Computed values

[r2SCAN-D4//ωB97X-D3(BJ)] gas-phase EI fragmentation pathway Ir(NH2)2 + e⁻ → [Ir(NH2)]⁺ + NH2 + 2e⁻ (remark: not checked against measurements): minimum energy thermochemically required for the reaction at 0 K = 11.74 eV
[r2SCAN] oxygen at the coincidence-lattice interface of iridium (111) with the titanium-terminated (111) face of TiN, substituting for Ir on the interface plane, one solute atom per 1.02 nm², matched at 16:13 surface cells, rotated by 13.9°, TiN strained by 0.8% and 0.8% (remark: not checked against measurements; an idealized interface, with no sites tried inside the TiN; the solute relaxes over 1 Å off that site): energy change on moving the solute from a substitutional site in bulk Ir to the segregation site = -2.75 eV
[LAK] RhNb in Pmma, r2SCAN structure, axes b < c < a: ρλ along the a axis at constant λ = 12.1 ×10⁻¹⁶ Ω m², ρ₀λ product along b (constant mean free path approximation) = 6.67 ×10⁻¹⁶ Ω m², ρλ along the c axis at constant λ = 7.64 ×10⁻¹⁶ Ω m², ρλ (constant λ, from direction-averaged σ) = 8.25 ×10⁻¹⁶ Ω m²
[LDA] wurtzite Al0.83Sc0.17N with 4.17% Lu on the cation sublattice, stress-free, one quasi-random Al38Sc8Lu2N48 cell, uniform polarization reversal through the layered hexagonal structure (remark: the same calculation in r2SCAN+rVV10 missed its lab check; real films switch at far lower fields): intrinsic coercive field from max. dE/dP along the path, forward switching = 16.6 MV/cm, intrinsic Ec from the steepest slope of the path (backward) = 16.5 MV/cm
[PBEsol on HSE06 geometries] SiO2 on the polar faces of 4H-SiC, interstitial H (charge -1; 1.7 Å into the amorphous SiO2 from the interface at the C face (000-1) of 4H-SiC; nearest its centre are H at 0.0 Å, Si at 1.5 Å and H at 2.3 Å) in a stack (remark: atoms' shifts narrowly missed their lab check; one small model of the interface; atoms move off their sites): initial-state O 1s BE with the defect minus that without it, for one atom 2.6 Å from the defect center = -1.16 eV, initial-state C 1s BE with the defect minus that without it, for one atom 2.8 Å from the defect center = -0.53 eV, initial-state O 1s BE with the defect minus that without it, for one atom 2.9 Å from the defect center = -0.29 eV, initial-state Si 2p BE with the defect minus that without it, for one atom 3.0 Å from the defect center = -0.66 eV, initial-state C 1s BE with the defect minus that without it, for one atom 3.1 Å from the defect center = -0.48 eV, initial-state Si 2p BE with the defect minus that without it, for one atom 3.1 Å from the defect center = -0.43 eV
[a collision-limit estimate on r2SCAN-D4//PBE0-D3(BJ)] gas-phase reaction [BaMe2]2 → 2 BaMe2 (remark: not checked against measurements): upper-limit estimate of log10(k∞ / s⁻¹) at T = 200 °C = -1.6, upper-limit estimate of log10(k∞ / s⁻¹) at T = 300 °C = 2.1, upper-limit estimate of log10(k∞ / s⁻¹) at T = 400 °C = 4.7
[r2SCAN] interstitial H in amorphous In-Zn-O with an In/Zn atomic ratio of 1/3, 153-atom sample no. 1 (remark: a learned potential made the glass; the activation energy is too high, to judge by measurements): long-range diffusion barrier relative to the most stable site, q = +1 = 1.17 eV
[r2SCAN ΔSCF on r2SCAN+rVV10 geometries] Ru(0001), with a full layer of H in fcc hollows, C atom (in C2H2F3O2; bonded to 3 F and C) of reacted CF3COOH (turned into C2H2F3O2 (with H from the slab, on Ru)), coverage 0.99 per nm² (remark: its lab check passed, but had no case like this; other products may be lower): EB(C 1s) (EF = 0, calibrated to one experimental line) = 291.97 eV
[a collision-limit estimate on PBE0-D3(BJ)] gas-phase reaction SiF3I → SiF3 + I (remark: not checked against measurements): upper-limit estimate of log10(k∞ / s⁻¹) at T = 200 °C = -18.6, upper-limit estimate of log10(k∞ / s⁻¹) at T = 300 °C = -12.5, upper-limit estimate of log10(k∞ / s⁻¹) at T = 400 °C = -8.2
[PBE0-D3(BJ)//ωB97X-D3(BJ)] gas-phase dissociative ionization e⁻ + Zr(OtBu)3 → Zr(OtBu)2⁺ + OtBu + 2 e⁻ (remark: not checked against measurements): minimum energy thermochemically required for the reaction at 0 K = 10.56 eV
[r2SCAN on r2SCAN+rVV10 geometries] HfO2 (amorphous, 6.7 surface OH per nm²), S atom (in CH3O3S; bonded to 3 O and C) of reacted MeSO3H (split into CH3O3S (on Hf) and H (on O)), coverage 0.84 per nm² (remark: one small patch, and a learned potential made the glass; other products may be lower): Bader atomic charge q(S) in the electronic ground state = 3.25 e, Bader atomic charge q(S) in the core-hole final state, hole charge counted = 2.41 e, increase in the adsorbate's Bader electron population with the core hole (an overestimate of the charge transfer) = 0.14
[r2SCAN] IrAl(110)/WC-type TaN(0001) CSL heterointerface (Ta-terminated TaN) with interstitial C, most stable site, one solute atom per 1.14 nm², matched at 9:16 surface cells, rotated by 5.9°, TaN strained by -0.4% and -4.2% (remark: an idealized interface, with no sites tried inside the TaN): distance from the C solute to the nearest Al atom = 1.95 Å, distance from the C solute to the nearest Ir atom = 2.05 Å, distance from the C solute to the nearest Ta atom = 2.09 Å, Voronoi volume of the C solute = 9.5 Å³
[ωB97X-D3(BJ)] gas-phase oxygen transfer Ru(dmbd)(CO)2 + N2O → RuO(dmbd)(CO)2 + N2, dmbd: 2,3-dimethylbutadiene: entropy change of the reaction at 298 K and 1 bar = 5.0 J/(mol K), zero-point vibrational energy contribution to the heat of reaction = -7.4 kJ/mol
[PBEsol in Quantum ESPRESSO on r2SCAN+rVV10 geometries] wurtzite AlN(0001) capacitor with Zr(0001) electrodes under short-circuit boundary conditions, 8 cation planes thick, hcp Zr strained to fit the film, single domain (remark: not checked against measurements; an electrode reconstructed; an interface reacted): through-thickness electric field in the film (positive along P, negative against it) = 2.6 MV/cm
[rev-vdW-DF2//r2SCAN+rVV10] SiH3Me adsorbed on α-cristobalite SiO2(101) with 4.9 single silanols per nm², coverage 0.61 per nm², intact (remark: the same calculation in r2SCAN+rVV10 missed its lab check): electronic adsorption energy ΔE_ads, exothermic negative = -0.29 eV
[DD-PBE0 on r2SCAN geometries] interstitially incorporated Bi in amorphous Si3N4, charge +1, mean over cells (remark: not checked against measurements; a learned potential made the glass; the guest binds to a flaw of the glass in some cells; a lower path may be missing): Em (10 Å, from lowest-energy site) = 5.50 eV
[PBEsol ΔSCF on r2SCAN+rVV10 geometries] Si(100)-2×1 surface saturated with H–Si–Si–OH dimers, all oriented the same way within a row, surface Si atom (bonded to 3 Si, and to Ru of the adsorbate; 3.0 Å below the adsorbate-free surface's top heavy atom) beside reacted RuO4 (split into O2Ru (on Si) and 2 × O (on Si)), coverage 0.85 per nm² (remark: its lab check passed, but had no case like this; other products may be lower): Si 2p3/2 core-level binding energy (CLBE, from the surface's pre-adsorption vacuum level, aligned to one measured peak) = 103.04 eV, ΔEB(Si 2p3/2) relative to the substrate line = -0.67 eV
[B2GP-PLYP-D3(BJ)//ωB97X-D3(BJ)] gas-phase dissociative electron attachment e⁻ + SiH(OMe) → SiH + OCH3⁻ (remark: not checked against measurements): minimum energy thermochemically required for the reaction at 0 K = 3.13 eV
[r2SCAN with a full core hole] amorphous In-Ga-Zn oxide (In:Ga:Zn = 10:1:1), O atom (neighbours In at 2.09 Å (which has 5 O), In at 2.15 Å (5 O), In at 2.31 Å (5 O), In at 2.51 Å (5 O); 2.47 Å from the defect) at an O vacancy (charge +2; the missing O was bonded to 4 In; nearest metals In at 2.2 Å, In at 2.5 Å, In at 2.6 Å, In at 2.6 Å and In at 3.7 Å), 1 eV broadening, energy scale calibrated to ZnO's measured peak (remark: not checked against measurements; a learned potential made the glass): oxygen K-edge photoabsorption cross section at peak 1 of 4 = 1.14 Mb, oxygen K-edge photoabsorption cross section at peak 2 of 4 = 0.63 Mb, O K-edge XAS peak height (absolute cross section, 3rd of 4 peaks) = 0.65 Mb, absolute height of the 4th of 4 oxygen K-edge XAS peaks = 0.51 Mb
[LDA] polar orthorhombic (Pca21) ZrO2 with La on 6.25% of the cation sites and compensating vacancies on 1.56% of the O sites, stress-free, one quasi-random Zr30La2O63 cell (remark: not checked against measurements): one third of the trace of the optical dielectric tensor = 5.45
[r2SCAN+rVV10] Si(001)-(2×1) with no spectator adsorbates around the reaction site, reaction Cl* + H* → HCl(g) (recombinative desorption) at facing atoms of two dimer rows (Ge-Cl and Ge-H), 2.36 nm² cell (remark: a state with two lone dangling bonds may have a lower, spin-polarized form): zero-point correction to ΔE_rxn, to the separated products = -0.07 eV
[rev-vdW-DF2] Ti(C2H4)CpCl2 adsorbed on Al-terminated Al3Ti(110) (remark: some starts fell apart, so it may be short-lived): shortest bond between an Ti atom of the adsorbate and an Ti atom of the surface = 2.68 Å, shortest adsorbate-to-substrate Ti–Al bond distance = 2.71 Å, shortest adsorbate-to-substrate C–Al bond distance = 2.06 Å, shortest adsorbate-to-substrate Cl–Al bond distance = 2.38 Å, longest Ti–C bond in the adsorbed species = 2.62 Å, longest intra-adsorbate C-C bond length = 1.54 Å
[ωB97M-V/SMD//B3LYP-D4] reaction H2O2 + SiH(OH)(AsH2)(SiH3) → H2O + Si(OH)2(AsH2)(SiH3) in aqueous solution, undissociated molecules at 1 mol/L in pure water, no explicit solvent (remark: checked against only a few measurements): reaction free energy at 25 °C = -436.1 kJ/mol, electronic energy of reaction = -453.3 kJ/mol
[DLPNO-CCSD(T)/CBS//B3LYP-D4 plus ωB97M-V/SMD solvation] the aqueous reaction H2O2 + Si(OH)3(OAl(OH)2(H2O)) → Al(OH)2(OOH)(H2O) + Si(OH)4, undissociated molecules at 1 mol/L in pure water, no explicit solvent (remark: checked against only a few measurements): reaction free energy at 25 °C = 31.0 kJ/mol
[optB88-vdW on rev-vdW-DF2 geometries] clean monoclinic WO3(001), ordered monolayer of the phosphonic acid C8H19O3P (R-PO(OH)2 → RPO3H* + H*, R = octyl, H* on a surface anion) (remark: this kind of calculation missed its lab check; at one density or more, protons moved, so the layer isn't quite the equation's product): surface density that minimises the energy per molecule, of the two values 1.84 and 3.69 = 1.84 molecules/nm²
[PBEsol] Σ11 (77-1)/(-5-57)[1-10] asymmetric tilt grain boundary in diamond-cubic C (remark: not checked against measurements; a lower structure may exist): work of separation, W_sep = 7.30 J/m2
[transition-state theory on r2SCAN+rVV10] amorphous Al2O3 with 7.2 OH per nm², benzotriazole adsorbed, 1.11 nm² cell, gas at 10 Pa (remark: not checked against measurements; includes a surface proton's move; one patch of a glass that a learned potential made; the slab has a lower form): log10 θeq of the intact molecule at 250 °C, neglecting reactions = -0.4
[r2SCAN ΔSCF on r2SCAN+rVV10 geometries] bare monoclinic ZrO2(-111), surface Zr atom (bonded to 6 O, and to F of the adsorbate; 1.6 Å below the adsorbate-free surface's top heavy atom; one of 2 alike) beside reacted ClF3 (split into ClF (on O and Zr) and 2 × F (on Zr)), coverage 0.75 per nm² (remark: its lab check passed, but had no case like this; its calibration, in a metal, may not carry over; other products may be lower; less sure for a transition metal in a compound): Zr 3d5/2 core-level binding energy (CLBE, from the surface's pre-adsorption vacuum level, aligned to one measured peak) = 186.79 eV
[harmonic transition-state theory on RPBE//rev-vdW-DF2] CH3CH(CH3)CH3_ad → CH3CH(CH2)CH3_ad + H_ad on Al-terminated γ-TiAl (110) (remark: the reactant is unbound in this method, so this means little): log10 k_fwd (s⁻¹) at 200 °C = -5.7, log10 k_fwd (s⁻¹) at 300 °C = -2.6, log10 k_fwd (s⁻¹) at 400 °C = -0.5
[r2SCAN] amorphous ternary oxide containing indium and zinc in a mole ratio of 1 to 5, Zn atom (bonded to 4 O at 1.94 to 2.02 Å), defect-free, quenched sample 2 (remark: such values missed their lab check; a learned potential made the glass): zinc-67 quadrupolar coupling C_Q = 15.1 MHz, ηQ = 0.52
[r2SCAN] polar orthorhombic (Pca21) Hf0.5Zr0.5O2 with Ti on 6.25% of the cation sites, clamped to the polar phase's (111) plane at -1% biaxial strain, in its own lowest orientation, one quasi-random Hf15Zr15Ti2O64 cell (remark: not checked against measurements): short lattice constant of the pseudocubic cell = 5.012 Å, pseudocubic lattice parameter bpc, with apc ≤ bpc ≤ cpc = 5.047 Å, max(apc, bpc, cpc) = 5.236 Å
[rev-vdW-DF2 on r2SCAN+rVV10 geometries] porous organosilicate glass (SiCOH) with a CH3:Si ratio of 2:3 (Si27C18O45H54 model), reaction Si-O + HCl → Si-Cl + H-O of one molecule with one Si-O bond, at one 1.63 Å bond picked for a low transition state, with the attacked Si bonded to 3 O and 1 C, and the leaving O to 2 Si at an angle of 144° to the bond (remark: the same calculation in r2SCAN+rVV10 missed its lab check on reaction energies; the glass is a bond-switching model): reaction energy ΔE referenced to the isolated molecule and the bare glass, negative if favorable = -0.05 eV